trigonal Y2Pt3PdAl2 (space group P3m1) (-0.5% uniaxial strain along [0001]) was studied in r2SCAN meta-GGA, where its V/N equals 18.6 Å³/atom.
Within DFT (PBEsol), NbCrPt6 (space group P4/mmm) is found to have a V/N of 15.0 Å³/atom.